Compound, Symmetry, Case, Functional, Result
HgBe2S3, Fdd2, -, r2SCAN+rVV10, splitting between the lowest and next conduction bands at the conduction band minimum 0.42 eV; minimum VB1–VB2 splitting over states near the VBM 0.00 eV; hole effective mass in the lightest direction 0.49 m_e; hole effective mass in the heaviest direction 7.35 m_e; depth of the highest opposite-spin valence state below the valence band maximum 0.00 eV; VB1–VB2 splitting at the VBM 0.02 eV
Pa2Os6B, Fm-3m, -, r2SCAN+rVV10, Wulff shape elongation 1; flatness of the equilibrium crystal shape 1; area-averaged γ of the equilibrium crystal shape (ECS) 3.164 J/m2; nanoparticle formation energy (size 5 nm) -0.006 eV/atom; sphericity of the Wulff shape 0.97
rhombohedral In2C3N6, R-3c, -, r²SCAN, average volume per atom 14.1 Å³/atom
cubic Au7Sb, Fm-3m, (110) slab, r²SCAN, surface energy γ 0.59 J/m2